* Co (cobalt) [Fm-3m, cubic], [11-2]-oriented open step edge on the (111) face, vicinal model: unreconstructed (243), single-height steps, terrace width = 7.3 Å: LDA on rescaled PBEsol geometries (remark: the same calculation in r2SCAN+rVV10 missed its lab check) ledge formation energy per edge repeat unit 1019 meV, ledge energy per unit length 242.9 meV/Å